crystal; symmetry; case; theory; DOS near E_F (about ±0.2 eV) [states/eV per atom]
BaScGeF; No. 129; in the unit cell of BaAlGeF; PBEsol; 0.485
Ga4AlN4P; R3m; -; MS-B86bl; 0.069